Calculated properties

| crystal | symmetry | functional | result |
|---|---|---|---|
| Ag7As | Fm-3m | r2SCAN | mean net atomic charge of Ag from Bader analysis 0.03 e; mean net atomic charge of As from Bader analysis -0.24 e |
| K2 S6 Sc2 Ti1 | C2/m, monoclinic | r2SCAN | average QTAIM atomic volume of K 21.4 Å³; average QTAIM atomic volume of Sc 10.0 Å³; average QTAIM atomic volume of Ti 9.0 Å³; average QTAIM atomic volume of S 30.6 Å³ |
| C17H19ClN2O3 | C2, monoclinic | r2SCAN+rVV10 | N 2p electron count per atom (filled states) 3.0; band center ε_2p − E_VBM of occupied N states -7.06 eV; Cl 3p electron count per atom (filled states) 5.7; band center ε_3p − E_VBM of occupied Cl states -0.91 eV |
| BaCu2CrS4 | I222 | r2SCAN | mean Cr spin magnetic moment including the spin polarization it induces 2 μ_B |
| Bi1 Cu2 O2 Pr1 Se2 | P4mm, tetragonal | r2SCAN | V/N 17.6 Å³/atom |
| Co6 Ta1 Zn5 | Cmmm, orthorhombic | r2SCAN | electronic density of states N(E_F) with SO coupling 0.46 per eV per atom; atomisation energy per atom including spin-orbit effects 3.57 eV per atom |
| Ba2 Ga4 Sn1 Zn3 | P-4m2, tetragonal | r2SCAN | optical reflectivity R at 450 nm 59 %; optical reflectivity R at 550 nm 57 %; optical reflectivity R at 633 nm 54 %; optical reflectivity R at 650 nm 54 % |
| Al3 Ni2 Rh1 | P4/mmm, tetragonal | r2SCAN | g(E_F) 0.37 per eV per atom |
| Al5 Ni1 Zr1 | P4/mmm, tetragonal | r2SCAN | C_abs/V of a small sphere in water (400–700 nm) 13 μm²/μm³; C_abs/V of a small sphere in water (700–1350 nm) 6.3 μm²/μm³ |
| C2H4Cl2Pt | P-1, triclinic | r2SCAN+rVV10 | mean net atomic charge of Pt from Bader analysis 0.64 e; mean net atomic charge of C from Bader analysis -0.09 e; mean net atomic charge of H from Bader analysis 0.10 e; mean net atomic charge of Cl from Bader analysis -0.42 e |
| Cu12GaAl3 | P4/mmm | r2SCAN | average interband contribution to Im(ε) in the 800–2500 nm range 5.6 |
| PbSn3Cl8 | Pm-3m | r2SCAN+rVV10 | density of states effective mass for electrons 1.1 m_0; effective density of states for electrons at room temperature 2.9e+19 cm⁻³; energy separation to the next conduction band 0.13 eV; effective mass of holes 1.3 m_0; density-of-states mass m_d* for holes 2.6 m_0; VB effective density of states at room temperature 1.1e+20 cm⁻³ |
| Ca2SnBiN | P4/mmm | r2SCAN | optical reflectivity R at 450 nm 52 %; optical reflectivity R at 550 nm 52 %; optical reflectivity R at 633 nm 56 %; optical reflectivity R at 650 nm 56 % |
| ordered Ba0.4Sr0.4Ca0.2 | Immm, orthorhombic | r2SCAN | g(E_F) 0.48 per eV per atom |
| TiNiCuGa | F-43m | r2SCAN | g(E_F) 0.41 per eV per atom |
| Al2 Sn1 Te1 | I-42d, tetragonal | r2SCAN+rVV10 | energy spacing of the two uppermost valence bands 0.00 eV |
| Au1 F6 Na1 Rb2 | I4/m, tetragonal | r2SCAN + spin-orbit coupling | valence-band spin-splitting energy 0.00 meV; valence-band spin-splitting coefficient α 0.00 eV Å; conduction band spin-splitting energy 0.00 meV; linear spin-splitting coefficient of the conduction band 0.00 eV Å |
| H1 S4 Tl1 | P-1, triclinic | r2SCAN+rVV10 | enthalpy of formation -0.11 eV per atom |
| Au4 La3 Zn2 | Amm2, orthorhombic | r2SCAN | real permittivity ε′ at 633 nm -10; imaginary part of the dielectric function at 633 nm 17 |
| Fe1 Hf1 O6 Sb1 | P42nm, tetragonal | r2SCAN+U | electric field gradient (EFG) V_zz at antimony nuclei -4.24 ×10²¹ V/m²; electric field gradient asymmetry η at the antimony nucleus 0.04; magnitude of the Sb quadrupole coupling constant 55.7 MHz; highest Sb NQR frequency 16.7 MHz |
| Al1 O4 W1 | C2/m, monoclinic | r2SCAN+U | electron effective mass in a direction tilted 18 degrees from the c axis 2.5 m_0; electron mass in a direction 18° away from the perpendicular to the b–c plane 4.6 m_0; electron m* (∥ b) 6.0 m_0 |
| N2 S1 Sb1 Sc4 | P-6m2, hexagonal | r2SCAN | N 2p electron count per atom (filled states) 4.2; occupied N 2p band centre relative to E_F -4.33 eV; S 3p electron count per atom (filled states) 4.8; occupied S 3p band centre relative to E_F -4.82 eV |
| C12H32S2Si4 | P-1 | r2SCAN+rVV10 | average electron effective mass 1.50 m_0 |
| Cu1 P2 Sn1 | I-42d, tetragonal | r2SCAN | C_abs/V of a small sphere in water (400–700 nm) 12 μm²/μm³; C_abs/V of a small sphere in water (700–1350 nm) 19 μm²/μm³ |